{"compound": "CoSbP", "space_group": "P21/c", "method": "HSE06+SOC", "intrinsic σ/τ at 300 K [×10¹⁸ per Ω m s]": 0.011, "intrinsic σ/τ at 600 K [×10¹⁸ per Ω m s]": 0.47, "intrinsic σ/τ at 900 K [×10¹⁸ per Ω m s]": 2.3}
{"compound": "TeSe", "space_group": "P1", "system": "at 300 K", "method": "r²SCAN+rVV10", "third-order anharmonic force in classically sampled thermal configurations as a percent of the harmonic force": 20, "percentage contribution of four-phonon processes to the scattering of heat-carrying phonons": 7, "Wigner coherence term as a percentage of total κ_L": 4}
{"compound": "Ga2Cu2TeS3", "space_group": "C2, monoclinic", "method": "r²SCAN", "maximum longitudinal piezoelectric stress coefficient [C/m²]": 0.05, "maximum longitudinal piezoelectric strain constant [pC/N]": 0.5, "largest shear piezoelectric strain coefficient [pC/N]": 1.0, "magnitude of d_h [pC/N]": 0.5, "max. longitudinal piezo voltage constant g [mV m/N]": 5.1, "largest squared thickness coupling factor [%]": 0.0}
{"compound": "V2TiO4", "space_group": "Fd-3m, cubic", "method": "PBEsol+U", "electronic contribution to the dielectric constant": 7.99, "ionic permittivity": 3.79, "index of refraction (n)": 2.83, "optical anisotropy Δn": 0.000, "below-bandgap Fresnel reflectance": 0.228, "electronic polarizability α_e [Å³ per formula unit]": 12.7}
{"compound": "CdHgO2", "space_group": "R-3m, rhombohedral", "system": "free holes", "method": "r²SCAN+SOC", "remark": "The undoped crystal's own electrons and holes change the coefficient by 10 μV/K or more up to 10¹⁹ per cm³ at 900 K, and the second set's often at heavier doping and lower temperature too. Those values hang on the gap, and on giving electrons and holes the same relaxation time. r2SCAN usually makes a gap too narrow. HSE06 gives these bands a gap of 1.96 eV", "S at carrier concentration 1e+18 cm⁻³ and T = 300 K [μV K⁻¹]": 732, "S at carrier concentration 1e+19 cm⁻³ and T = 300 K [μV K⁻¹]": 534, "S at carrier concentration 1e+20 cm⁻³ and T = 300 K [μV K⁻¹]": 338, "S at carrier concentration 1e+21 cm⁻³ and T = 300 K [μV K⁻¹]": 153}
{"compound": "pekovite (SrSi2B2O8)", "system": "T/K = 300", "method": "r²SCAN", "κ_L [W/(m K)]": 5.4, "isotopically pure lattice thermal conductivity [W/(m K)]": 5.5, "lattice thermal conductivity at a grain size of 100 nm [W/(m K)]": 3.8, "phonon thermal diffusivity [mm²/s]": 2.5, "volumetric specific heat at constant volume [MJ/(m³ K)]": 2.14, "heat-capacity-weighted relative anharmonic linewidth (% of phonon frequency)": 1.3}
{"compound": "TaCu2AgSe4", "space_group": "P-42m, tetragonal", "system": "T/K = 600", "method": "r²SCAN+rVV10", "κ_L [W/(m K)]": 1.7, "isotopically pure lattice thermal conductivity [W/(m K)]": 1.8, "lattice thermal conductivity at a grain size of 100 nm [W/(m K)]": 1.1, "phonon thermal diffusivity [mm²/s]": 1.0, "volumetric specific heat at constant volume [MJ/(m³ K)]": 1.69, "heat-capacity-weighted relative anharmonic linewidth (% of phonon frequency)": 4.8}
{"compound": "Ta9NbO25", "space_group": "I-4", "method": "r²SCAN", "heat of formation [eV atom⁻¹]": -3.07}
{"compound": "Mo2Ba5O10", "space_group": "Cc, monoclinic", "method": "r²SCAN+U and PBEsol+U", "remark": "signs depend on the cell's orientation", "e11 coefficient [C/m²]": 0.88, "e12 coefficient [C/m²]": 0.27, "e13 coefficient [C/m²]": -0.45, "e15 coefficient [C/m²]": 0.42, "e24 coefficient [C/m²]": 0.30, "e26 coefficient [C/m²]": -0.33}
{"compound": "HgBaS2", "space_group": "Pmc21, orthorhombic", "method": "r²SCAN+rVV10 and r²SCAN", "remark": "signs depend on the cell's orientation", "piezoelectric strain coefficient d15 [pC/N]": 26.7, "piezoelectric strain coefficient d24 [pC/N]": 2.3, "piezoelectric strain coefficient d31 [pC/N]": 6.4, "piezoelectric strain coefficient d32 [pC/N]": -4.0, "piezoelectric strain coefficient d33 [pC/N]": 2.0}
{"compound": "CsICl2", "space_group": "R-3m, rhombohedral", "system": "free holes", "method": "r²SCAN+SOC", "S at carrier concentration 1e+18 cm⁻³ and T = 900 K [μV K⁻¹]": 796, "S at carrier concentration 1e+19 cm⁻³ and T = 900 K [μV K⁻¹]": 598, "S at carrier concentration 1e+20 cm⁻³ and T = 900 K [μV K⁻¹]": 399, "S at carrier concentration 1e+21 cm⁻³ and T = 900 K [μV K⁻¹]": 200}
{"compound": "Hg4Te2SeS", "space_group": "I-42m, tetragonal", "method": "r²SCAN+SOC", "remark": "The undoped crystal's own electrons and holes change the coefficient by 10 μV/K or more up to 10¹⁹ per cm³ at 300 K, up to 10²⁰ at 600 K and up to 10²⁰ at 900 K, and the second set's often at heavier doping and lower temperature too. Those values, of which some even have their sign reversed, hang on the gap, and on giving electrons and holes the same relaxation time. r2SCAN usually makes a gap too narrow. HSE06 gives these bands no gap", "Seebeck coefficient S of the undoped material at 300 K [μV K⁻¹]": -50, "Seebeck coefficient S of the undoped material at 600 K [μV K⁻¹]": -46, "Seebeck coefficient S of the undoped material at 900 K [μV K⁻¹]": -40}
{"compound": "SrSn2O3", "space_group": "Pcca", "system": "holes", "method": "r²SCAN+SOC", "S at carrier concentration 1e+18 cm⁻³ and T = 900 K [μV K⁻¹]": 786, "S at carrier concentration 1e+19 cm⁻³ and T = 900 K [μV K⁻¹]": 587, "S at carrier concentration 1e+20 cm⁻³ and T = 900 K [μV K⁻¹]": 389, "S at carrier concentration 1e+21 cm⁻³ and T = 900 K [μV K⁻¹]": 194}
{"compound": "α-VO(SO4)", "space_group": "P4/n", "method": "r²SCAN+U+rVV10 and HSE06", "vibrational frequency with the highest IR intensity [cm-1]": 1085, "intensity of the strongest IR band [km/mol]": 3367, "infrared intensity sum [km/mol]": 6269, "highest longitudinal-optic (LO) polar mode frequency [cm-1]": 1248}
{"compound": "Bi2MgCaBa", "space_group": "Cmc21, orthorhombic", "method": "r²SCAN+rVV10 and r²SCAN", "mean LO phonon frequency ω_LO [meV]": 17}
{"compound": "Ta2Sr2O7", "space_group": "Cmcm, orthorhombic", "system": "free holes", "method": "r²SCAN+SOC", "S at carrier concentration 1e+18 cm⁻³ and T = 600 K [μV K⁻¹]": 765, "S at carrier concentration 1e+19 cm⁻³ and T = 600 K [μV K⁻¹]": 566, "S at carrier concentration 1e+20 cm⁻³ and T = 600 K [μV K⁻¹]": 369, "S at carrier concentration 1e+21 cm⁻³ and T = 600 K [μV K⁻¹]": 180}
{"compound": "WZn2SrN4", "space_group": "I-42m, tetragonal", "system": "free holes", "method": "r²SCAN+SOC", "maximum power factor per unit relaxation time (PF/τ) at 300 K [×10¹⁰ W/(m K² s)]": 17, "maximum power factor per unit relaxation time (PF/τ) at 600 K [×10¹⁰ W/(m K² s)]": 54, "maximum power factor per unit relaxation time (PF/τ) at 900 K [×10¹⁰ W/(m K² s)]": 77}
{"compound": "rock-salt ScN", "method": "r²SCAN", "Fröhlich α for holes": 0.60, "electron polaron coupling constant α": 0.50}
{"compound": "LaY3B4O12", "space_group": "R32, rhombohedral", "system": "free holes", "method": "r²SCAN+SOC", "S at carrier concentration 1e+18 cm⁻³ and T = 900 K [μV K⁻¹]": 767, "S at carrier concentration 1e+19 cm⁻³ and T = 900 K [μV K⁻¹]": 569, "S at carrier concentration 1e+20 cm⁻³ and T = 900 K [μV K⁻¹]": 373, "S at carrier concentration 1e+21 cm⁻³ and T = 900 K [μV K⁻¹]": 191}
{"compound": "K3Ta3O6(BO3)2", "space_group": "P-62m", "system": "electrons", "method": "r²SCAN+SOC", "S at carrier concentration 1e+18 cm⁻³ and T = 900 K [μV K⁻¹]": -628, "S at carrier concentration 1e+19 cm⁻³ and T = 900 K [μV K⁻¹]": -431, "S at carrier concentration 1e+20 cm⁻³ and T = 900 K [μV K⁻¹]": -246, "S at carrier concentration 1e+21 cm⁻³ and T = 900 K [μV K⁻¹]": -108}
{"compound": "Ga2Ba3N4", "space_group": "Pnna, orthorhombic", "system": "T/K = 600", "method": "r²SCAN", "median mean free path Λ of thermal energy carriers [nm]": 3.6, "median group velocity of heat-carrying phonons [km s⁻¹]": 2.0, "median relaxation time τ of the heat carriers [ps]": 2.1}
{"compound": "Mg5SrSb4", "space_group": "P-3m1, trigonal", "system": "T/K = 300", "method": "r²SCAN+rVV10", "κ_L [W/(m K)]": 1.5, "isotopically pure lattice thermal conductivity [W/(m K)]": 1.5, "lattice thermal conductivity at a grain size of 100 nm [W/(m K)]": 1.2, "phonon thermal diffusivity [mm²/s]": 1.1, "volumetric specific heat at constant volume [MJ/(m³ K)]": 1.41, "heat-capacity-weighted relative anharmonic linewidth (% of phonon frequency)": 4.0}
{"compound": "BiSnBa2As", "space_group": "P21/m, monoclinic", "system": "T/K = 300", "method": "r²SCAN+rVV10", "remark": "metallic, and in good metals electrons carry most of the heat; the lattice part leaves out scattering by electrons, so may be too high", "κ_L [W/(m K)]": 0.53, "isotopically pure lattice thermal conductivity [W/(m K)]": 0.54, "lattice thermal conductivity at a grain size of 100 nm [W/(m K)]": 0.45, "phonon thermal diffusivity [mm²/s]": 0.52, "volumetric specific heat at constant volume [MJ/(m³ K)]": 1.03, "heat-capacity-weighted relative anharmonic linewidth (% of phonon frequency)": 4.8}
{"compound": "SnAuLa", "space_group": "F-43m, cubic", "method": "r²SCAN", "highest longitudinal-optic (LO) polar mode frequency [cm-1]": 137}